At the DFT-PBEsol level, NaBC (P63/mmc) (+3% biaxial strain in the (0001) plane) (remark: doubtful) shows a mean electronic relative permittivity of 9.049 and a long-wavelength refractive index (mean over directions) of 3.008.